## cubic CaPbF6 (space group Fm-3m), In(Pb), 1 in 4
r²SCAN+rVV10 results
total magnetization of the cell: 1 μB
largest on-site spin moment: 0.149 μB

## Cs2GeI4 (space group I4/mmm), (100) surface, 14.5 Å film
r2SCAN meta-GGA results
CBM depth below vacuum: 3.70 eV

## tetragonal BaZnAlSi2 (space group I-4m2), neutral Vac(Al), 25-atom cell, from the pure elements
HSE06 hybrid DFT results
remark: doubtful: it includes the strain energy of another functional's geometry
formation energy: -0.24 eV

## monoclinic Hf4Zr4CN (space group C2/m)
BEEF-vdW results
DOS within ~0.4 eV of EF: 0.869 states/eV per atom
Hf2Zr2N–Hf2Zr2C mixing energy (P-3m1 endmembers as reference): -10.18 meV/atom